First-principles data

optB88-vdW//rev-vdW-DF2 run on Ir(211): N₂* → 2 N* (remark: not checked against measurements) finished: reaction energy with each species adsorbed separately = -0.25 eV
r2SCAN+rVV10 run on W(110) with 3.5×10¹⁴ cm⁻² Cl adsorbed on the terrace, etch step *WO2 + *Cl → WO2Cl(g) (the W is an adatom, and takes Cl from the terrace), 1.13 nm² cell finished: zero-point correction to the activation barrier = -0.02 eV
rev-vdW-DF2 with HSE06 band edges run on rhombohedral BTO (No. 160), titanium-site gallium, with the pure elements as reservoirs (remark: not checked against measurements) finished: defect formation energy with EF halfway between the VBM and CBM = 4.91 eV, lowest-formation-energy charge state at midgap = -1 e
r2SCAN+rVV10//rev-vdW-DF2 run on atomic I adsorbed on Si-terminated PtSi(011) (axes b < a < c) precovered with 6.3 Cl per nm², 1.58 nm² cell (remark: the same calculation in rev-vdW-DF2 missed its lab check on clean surfaces; the surface itself rearranges) finished: E_ads (negative if bound) = -1.55 eV, ΔΔE_ads vs. clean surface (positive = weaker binding) = 1.34 eV
DFT (r2SCAN) run on amorphous ternary oxide containing indium and zinc in a mole ratio of 1 to 5, O atom (bonded to 3 In and 1 Zn; 3.91 Å from the defect) at interstitial H (charge -1; as a hydroxyl; nearest metals Zn at 2.3 Å, Zn at 2.3 Å, In at 2.5 Å, Zn at 2.6 Å and Zn at 2.6 Å) (remark: not checked against measurements; a learned potential made the glass; it may ionize in a larger cell; metals trap two of the electrons, and in HSE06 such forms are almost never as stable as charge +1; includes a lasting rearrangement of the glass; without the cell's charged background, about 0.2 eV higher per unit of positive charge; with the core hole its sign may differ) finished: O 1s binding energy shift in the initial-state approximation, relative to the O mean in the pristine film = -0.02 eV, initial-state contribution to the O 1s binding energy shift, referenced to the same atom with no defect present = -0.02 eV
r2SCAN+rVV10 run on t-Hf₀.₅Zr₀.₅O₂:Nd (P42/nmc) with 12.5% Nd on the cation sublattice and 3.12% charge-compensating V_O on the O sublattice, stress-free, one quasi-random Hf14Zr14Nd4O62 cell finished: effective coordination of Nd atoms = 7.7, mean bond distance of Nd to its bonded neighbours = 2.399 angstrom, effective coordination of Hf atoms = 6.6, mean bond distance of Hf to its bonded neighbours = 2.138 angstrom, effective coordination of Zr atoms = 7.0, mean bond distance of Zr to its bonded neighbours = 2.163 angstrom
ωB97M-V//ωB97X-D3(BJ) run on gaseous GaCl2(OiPr), name: dichloro(isopropoxo)gallium (remark: not checked against measurements; the ion is at best metastable) finished: adiabatic ionisation energy = 9.63 eV
r2SCAN+rVV10 run on amorphous SiO₂ with a surface OH density of 4.1 nm⁻², C atom (in C2H6NSn; bonded to 3 H and N; one of 2 alike) of the adsorbed product of the step O-H* + (O)2Sn(NMe2)2* → (O)3Sn(NMe2)* + HNMe2 (earlier: Sn(NMe2)4 binds at O-H and loses NMe2 as HNMe2, then the grafted group loses NMe2 as HNMe2 to another O-H), coverage 0.69 per nm² (remark: one small patch, and a learned potential made the glass; the surface is metastable, as it has a lower form; the product may have lower forms) finished: shortest C–H bond length = 1.09 angstrom, length of the longest carbon–hydrogen bond = 1.10 angstrom, internuclear distance of the carbon-nitrogen bond = 1.46 angstrom, height along the surface normal, measured from the adsorbate-free slab's topmost heavy atom = 2.5 angstrom
scalar-relativistic MP2 run on Br–La pair (neutral atoms, isolated), lowest electronic state found, spin-unrestricted (remark: unlike r2SCAN's) finished: N↑ − N↓ at 2.2 Å separation = 0.00, N↑ − N↓ at 2.4 Å separation = 0.00
HSE06 on r2SCAN geometries run on ZnSe (F-43m), slip by 1/6[11-2] on (111), in the glide set, under 3% compressive strain along the plane's normal, counting the work against that constant stress (remark: not checked against measurements) finished: unstable stacking fault energy γ_usf with relaxation only normal to the slip plane = 815 mJ/m², generalised stacking fault energy at complete slip, with relaxation restricted to the normal direction = 19.1 mJ/m²
CCSD(T)//PBE0-D3(BJ) run on the gas-phase reaction WF2Cl4 → WFCl4 + F finished: bond dissociation energy at 298 K (as an enthalpy) = 376.0 kJ/mol
r2SCAN + T-matrix run on wurtzite aluminum nitride, phosphorus at an interstitial site, charge -1 (remark: not checked against measurements; the defect's scattering is probably a little low; a weak resonance can come from the cell's size) finished: frequency of resonant phonon scattering = 2.7 THz
r2SCAN+SOC + Boltzmann transport with a constant mean free path run on YNi₂B₂C (yttrium nickel borocarbide) (No. 139), r2SCAN structure (remark: the same calculation in r2SCAN missed its lab check) finished: initial slope dρ_H/dB of the ordinary Hall resistivity for B ∥ a at 295 K (negative if electron-like) = -2.73 ×10⁻¹⁰ m³/C, low-field ordinary RH (295 K, H ∥ c) = -2.12 ×10⁻¹⁰ m³/C, direction-averaged ordinary low-field Hall coefficient RH at 295 K (negative for electrons) = -2.52 ×10⁻¹⁰ m³/C
r2SCAN+rVV10 run on substrate-free ZrO₂ film 2 cation layers thick, cut parallel to the (110) plane of the tetragonal P42/nmc crystal, indexed on a 3.6 × 3.6 × 5.2 Å cell, with 2 × (O replaced by 2 F) on each face per 26 Å² cell (remark: not checked against measurements; the film left that phase as it relaxed, and what it became depends on the search) finished: effective coordination number in cation layer 1 from the surface, averaged over both faces = 6.9
LAK on r2SCAN geometries run on amorphous In-Ga-Zn oxide (In:Ga:Zn = 5:1:3), O atom (bonded to 3 In and 1 Zn at 2.10 to 2.33 Å), defect-free, quenched sample 4 (remark: such values missed their lab check; a learned potential made the glass) finished: NQCC C_Q for ¹⁷O = -1.84 MHz
DFT (PBEsol) run on rutile TiO2 with 1 Ba for Ti and 2 F for O in 8 formula units, lowest arrangement found, stress-free, space group Imm2, the ideal rutile cell's axes a ≤ b (remark: not checked against measurements; the rutile cell is partly reconstructed) finished: unit-cell edge length a = 5.075 angstrom, unit cell parameter b = 5.075 angstrom, lattice constant c = 2.969 angstrom, formula unit volume Vfu = 37.28 Å3, maximum lattice angle deviation from 90° = 12.8 °
ωB97M-V/C-PCM//B3LYP-D4 run on oxidative attack by aqueous H₂O₂ on the Ge–H bond of the Ge model cluster Ge(GeH₃)₂F-H, 3 further explicit waters, etchant at 1 mol/L, multistep oxidation (remark: this method missed its lab check) finished: ΔGRC relative to isolated reactants (T = 25 °C) = 39.5 kJ/mol, ΔGIM relative to the sum of the isolated reactants (adduct intermediate, T = 25 °C) = 77.2 kJ/mol, Gibbs energy ΔG of the post-reactive complex relative to the reactants at infinite separation (25 °C) = -352.1 kJ/mol
DFT (r2SCAN) run on ZnO (wurtzite), Ca content 25% of cation sites, (0001) film at -1% biaxial strain, one quasi-random Zn36Ca12O48 cell (remark: not checked against measurements) finished: unit-cell edge length a = 3.344 angstrom, c = 5.305 angstrom
PBE0-D3(BJ)//ωB97X-D3(BJ) run on gaseous Mo(C6H6)(CO)2, name: (benzene)dicarbonylmolybdenum finished: electronic energy difference (triplet minus singlet) = 0.38 eV
rev-vdW-DF2 run on the reaction RuO(dmpd)* → RuO* + dmpd* on Ru(0001), dmpd: 2,4-dimethylpentadienyl (remark: this method missed its lab check; the barrier may be far too high, as the path may not begin at the reactant's lowest pose; an earlier saddle may be higher) finished: intrinsic activation energy of the surface step, from the adsorbed reactant = 1.02 eV
DFT (r2SCAN) run on amorphous 1:3:2 indium-gallium-zinc oxide, Zn atom (neighbours O at 1.96, 1.97, 1.98 and 2.04 Å; nearest metal Zn at 3.08 Å), defect-free, quenched sample 7 (remark: not checked against measurements; a learned potential made the glass) finished: Zn 1s binding energy shift in the initial-state approximation, relative to the Zn mean in the pristine film = 0.03 eV
DFT (r2SCAN) run on cubic Laves phase Al2La (Fd-3m) finished: lattice parameter along the a axis = 8.1341 angstrom [measured: a = 8.125 Å (C15)]
B3LYP-D4/C-PCM run on aqueous cleavage of the B-N bond of B(OH)2-NHB(NH2)2 (a cluster model of boron nitride) by HF, 3 further explicit waters, etchant at 1 mol/L, associative path (remark: this method missed its lab check) finished: G(top) − G(bottom) at 25 °C for the two points that set the ωB97M-V barrier = 54.8 kJ/mol
r2SCAN+rVV10 run on bare Mo(110) slab, reaction SiMe3(NHSiMe3) → SiMe3* + NHSiMe3* (SiMe3(NHSiMe3) = hexamethyldisilazane), 1.12 nm² cell (remark: not checked against measurements) finished: ΔE_rxn (separated reactants → adsorbed products) = -2.44 eV